C at the O position complexed with Sr at the Zr position (C_O–Sr_Zr) in monoclinic ZrO2 (P2_1/c, no. 14) (charge +2, at a 3-fold site of O, C1 symmetry, local vibrational mode: the 2nd highest of 3, an asymmetric O-C-O stretch) was studied in r2SCAN (remark: its lab check passed, but had no case like this; the structure may be metastable in r2SCAN), where its isotope shift of the harmonic wavenumber (¹³C in place of ¹²C at the defect's C) equals -31.4 cm-1 and its isotope shift of the harmonic wavenumber (¹⁸O in place of ¹⁶O at an O 1.32 Å from the defect's C) equals -16.3 cm-1.
B at the Ga position complexed with In at the Ga position (B_Ga–In_Ga) in GaN (charge 0, C1 symmetry, local vibrational mode: the 3rd highest of 7 found about its light atoms) was studied in r2SCAN (remark: the defect has a further local mode, which wasn't calculated; may lie within the host's longitudinal optical band), where its isotope shift of the harmonic wavenumber (¹⁰B in place of ¹¹B at the defect's B) equals 11.8 cm-1.
Within r2SCAN, Sc on Hf's site next to Si on Hf's site in HfO2 (Pca21) (charge -1, C1 symmetry, local vibrational mode: the highest of 2) (remark: its lab check passed, but had no case like this; the structure may be metastable in r2SCAN) is found to have an isotope shift of the harmonic wavenumber (³⁰Si in place of ²⁸Si at the defect's Si) of -8.3 cm-1 and an isotope shift of the harmonic wavenumber (¹⁸O in place of ¹⁶O at an O 1.67 Å from the defect's Si) of -10.4 cm-1.
N at the O position complexed with an Y-site vacancy (N_O–V_Y) in cubic Y2O3 (Ia-3, no. 206) (charge +2, C1 symmetry, local vibrational mode: the 3rd highest of 3) was studied in r2SCAN (remark: its lab check passed, but had no case like this), where its isotope shift of the harmonic wavenumber (¹⁵N in place of ¹⁴N at the defect's N) equals -5.0 cm-1.
Within r2SCAN, O in an interstitial position complexed with O in an interstitial position (O_i–O_i) in zincblende SiGe (an ordered alloy, charge 0, Cs symmetry, local vibrational mode: the 3rd highest of 7, shared by the defect's O and O) is found to have an isotope shift of the harmonic wavenumber (¹⁸O in place of ¹⁶O at both of the defect's O) of -20.9 cm-1 and an isotope shift of the harmonic wavenumber (³⁰Si in place of ²⁸Si at a Si 1.61 Å from the defect's O) of -5.4 cm-1.
Si on Ge's site next to Y on Ge's site in alpha-quartz GeO2 (P3121) (charge -1, C1 symmetry, local vibrational mode: the 4th highest of 7, in a phonon gap) was studied in r2SCAN (remark: its lab check passed, but had no case like this; the structure may be metastable in r2SCAN; may lie within the host's longitudinal optical band), where its isotope shift of the harmonic wavenumber (³⁰Si in place of ²⁸Si at the defect's Si) equals -6.2 cm-1.
Sc at the Hf position complexed with Si at the Hf position (Sc_Hf–Si_Hf) in HfZrO4 (Pc, no. 7) (polar orthorhombic phase, Hf and Zr in alternate (001) planes, charge -1, C1 symmetry, local vibrational mode: the highest of 3, mainly a stretch of O-Si) was studied in r2SCAN (remark: its lab check passed, but had no case like this; the structure may be metastable in r2SCAN), where its isotope shift of the harmonic wavenumber (³⁰Si in place of ²⁸Si at the defect's Si) equals -4.1 cm-1 and its isotope shift of the harmonic wavenumber (¹⁸O in place of ¹⁶O at an O 1.67 Å from the defect's Si) equals -30.7 cm-1.
Within r2SCAN, substitutional Ge complexed with a C interstitial (Ge_C–C_i) in C (Fd-3m, no. 227) (charge -1, Cs symmetry, local vibrational mode: the 4th highest of 5 found about its light atoms, mostly of atoms other than the defect's C) (remark: the defect has a further local mode, which wasn't calculated) is found to have an isotope shift of the harmonic wavenumber (¹³C in place of ¹²C at a C 1.32 Å from the defect's C) of -24.2 cm-1.
Within r2SCAN, Al at the Zn position complexed with Na at the Zn position (Al_Zn–Na_Zn) in ZnO (charge 0, C1 symmetry, local vibrational mode: the highest of 7, mainly a stretch of O-Al) (remark: its lab check passed, but had no case like this) is found to have an isotope shift of the harmonic wavenumber (¹⁸O in place of ¹⁶O at an O 1.75 Å from the defect's Al) of -24.9 cm-1.
Within r2SCAN, a F-site vacancy complexed with H in an interstitial position (V_F–H_i) in CaF2 (Fm-3m, no. 225) (charge 0, Td symmetry, local vibrational mode: the only one, 3-fold degenerate) (remark: the H fills the vacancy) is found to have an isotope shift of the harmonic wavenumber (D in place of the defect's H) of -272.6 cm-1 and a harmonic H/D wavenumber ratio (D in place of the defect's H) of 1.399.
O at the P position complexed with O at the P position (O_P–O_P) in InP (charge +2, C2v symmetry, local vibrational mode: the 2nd highest of 6, shared by the defect's O and O) was studied in r2SCAN (remark: the structure may be metastable in r2SCAN), where its isotope shift of the harmonic wavenumber (¹⁸O in place of ¹⁶O at both of the defect's O) equals -19.3 cm-1.
O at the P position complexed with Si at the Ga position (O_P–Si_Ga) in GaP (charge 0, Cs symmetry, local vibrational mode: the 3rd highest of 6) was studied in r2SCAN, where its isotope shift of the harmonic wavenumber (¹⁸O in place of ¹⁶O at the defect's O) equals -1.7 cm-1 and its isotope shift of the harmonic wavenumber (³⁰Si in place of ²⁸Si at the defect's Si) equals -5.8 cm-1.
Within r2SCAN, H in an interstitial position (H_i) in zincblende ZnS (charge -1, C2v symmetry, local vibrational mode: the 2nd highest of 3) is found to have an isotope shift of the harmonic wavenumber (D in place of the defect's H) of -309.5 cm-1 and a harmonic H/D wavenumber ratio (D in place of the defect's H) of 1.401.
Within r2SCAN, B at the Mg position complexed with B at the Mg position (B_Mg–B_Mg) in MgO (charge +2, Ci symmetry, local vibrational mode: the 5th highest of 8, mostly of atoms other than the defect's B and B) (remark: its lab check passed, but had no case like this) is found to have an isotope shift of the harmonic wavenumber (¹⁰B in place of ¹¹B at both of the defect's B) of 2.6 cm-1.
Within r2SCAN, N on Ge's site next to Sn on Ge's site in diamond-cubic Ge (Fd-3m) (at the measured lattice, charge -1, Cs symmetry, local vibrational mode: the highest of 2) (remark: the structure may be metastable in r2SCAN) is found to have an isotope shift of the harmonic wavenumber (¹⁵N in place of ¹⁴N at the defect's N) of -19.4 cm-1.
Within r2SCAN, Mg on Ga's site next to interstitial Li in zinc-blende GaAs (F-43m) (charge 0, C2v symmetry, local vibrational mode: the 3rd highest of 6) is found to have an isotope shift of the harmonic wavenumber (⁶Li in place of ⁷Li at the defect's Li) of 25.2 cm-1 and an isotope shift of the harmonic wavenumber (²⁶Mg in place of ²⁴Mg at the defect's Mg) of -0.4 cm-1.